We ran HSE06 hybrid DFT on MgZnO2 in P3m1 and found that its energy of formation is -2.13 eV/atom. We ran r2SCAN meta-GGA on intermetallic La4Pd3 in I-43d, No. 220 and found that its energy of formation is -0.71 eV/atom. We ran r2SCAN+rVV10 on scandium zirconium antimonide (ScZrSb) in I4/mmm, No. 139 and found that its energy of formation is -0.85 eV/atom. We ran r2SCAN meta-GGA on scandium zirconium titanium nitride (Sc2ZrTiN4) in R-3m, No. 166 and found that its energy of formation is -2.06 eV/atom.